First-principles data

Compound, Space group, Case, Method, Remark, Result
VP₂S₆, "R3, #146", -, r²SCAN+D3(BJ), -, lattice parameter a 5.886 angstrom; unit-cell edge length c 18.76 angstrom; mass density 2.702 g/cm³; mean nearest-neighbour distance 2.067 angstrom
CuRb₂Br₇, "I4/mmm, #139", -, GW (G0W0@PBE), -, theoretical energy band gap 1.8 eV
Pb₆STe₅, "C2/m, #12", -2% biaxial strain in the (010) plane, PET-OMat-S (machine-learned potential), -, cell volume per atom 33 Å³/atom
SrB₂PtO₆, "R3̄, #148", "-3.6% biaxial strain in the (0001) plane, other dimensions held", DFT (PBEsol), doubtful: two programs disagree under PBEsol, energy relative to the unstrained structure 36.25 meV atom⁻¹
SnCu₂Te₃, "P2₁/m, #11", on the lattice of Cu2TiTe3, HSE06+D3(BJ), -, theoretical energy band gap 0.0 eV
Cu₃AgCo, "R3m, #160", "-3% biaxial strain in the (0001) plane, other dimensions held", MACE-MPA-0 (machine-learned potential), -, energy relative to the unstrained structure 26.52 meV atom⁻¹; ⟨σ∥⟩ (tension positive) -11.81 GPa
Zn₄NiZr₅, "P4/mmm, #123", -, MACE-MPA-0 (machine-learned potential), -, cell volume per atom 18 Å³/atom
ZnCdSe₂, "P3m1, #156", -1.2% biaxial strain in the (0001) plane, DFT (PBEsol), -, frequency of the lowest Γ-point optical mode (negative values denote imaginary frequencies) 39.03 cm⁻¹